Computed values

DFT (r2SCAN) predicts that RbSr2SbO5 [Immm] has a hull distance of 0.0 meV/atom, a cohesive energy of 4.74 eV/atom, a D_calc of 5.31 g/cc and a formation energy per atom including spin-orbit coupling of -2.392 eV/atom.
DFT (r2SCAN) predicts that Sn2GeAsP2 [Fmm2] has an occupation n_5s per Sn atom of 1.5, a normalized first moment of the occupied Sn 5s projected density of states about E_F of -7.26 eV, an occupation n_5p per Sn atom of 2.1, an occupation n_4s per Ge atom of 1.6, a normalized first moment of the occupied Ge 4s projected density of states about E_F of -7.97 eV and an occupation n_4p per Ge atom of 2.3.
r2SCAN+U gives Rb2CoNpO6 [I4/mmm] an E_f of -2.15 eV/atom.
DFT (r2SCAN) gives Ba2TaMoN5 [Cmc2_1] an occupation n_2p per N atom of 4.2 and a barycentre of the filled part of the N 2p band referenced to the valence band edge E_v of -2.23 eV.
r2SCAN+rVV10 predicts that C17H14N4OS [P-1] has an electric field gradient V_zz at O of -14.8 ×10²¹ V/m², an electric field gradient asymmetry η at the oxygen nucleus of 0.09, an abs(C_Q) for O of 9.18 MHz, a highest ν_NQR(O) of 2.75 MHz, an electric field gradient V_zz at S of -22.3 ×10²¹ V/m² and an electric field gradient asymmetry η at the sulfur nucleus of 0.77.
r2SCAN+rVV10 gives Sr2PtI [P2_1/m] an average volume per atom of 32.1 Å3/atom.
DFT (r2SCAN) predicts that adolfpateraite (KUO2(SO4)(OH)·H2O) has an E_f of -2.01 eV/atom.
DFT (r2SCAN) gives ScMoO4Cl [C2/m] a CBM effective mass of 1.60 m_e.
DFT (r2SCAN) gives Sc3NiIr2Al3 [P-62m] a shear modulus G of 31.3 GPa, an elastic modulus of 87.4 GPa, a Poisson ratio of 0.39, a D_calc of 7.37 g/cc, an inverse volume compressibility of 138 GPa and an A_U of 3.1.
hybrid DFT (HSE06) predicts that BaCa2GeBr8 [P2/m] has a theoretical electronic band gap of 3.99 eV.
DFT (r2SCAN) gives Sr3Zn2Ge2 [C2/m] a mean imaginary part of the interband dielectric function from 800 to 2500 nm of 14.
DFT (r2SCAN) gives Hf2TiNi9 [P4/mmm] a shortest Ni–Ni distance of 2.52 Å, a minimum Ti–Ni interatomic distance of 2.52 Å and a minimum Hf–Ni interatomic distance of 2.59 Å.
DFT (r2SCAN) gives Y2RhAs2 [P63/mmc] a D_calc of 6.51 g/cc.
DFT (r2SCAN) gives La2Ni7Al12 [P-6] an average volume per atom of 15.3 Å3/atom.
r2SCAN+rVV10 predicts that Ag3Br4 [I41/amd] has an E_f of -0.36 eV/atom.
r2SCAN+rVV10 predicts that CrTeBr [P3m1] has a total magnetic moment per atom of 1.00 Bohr magnetons per atom.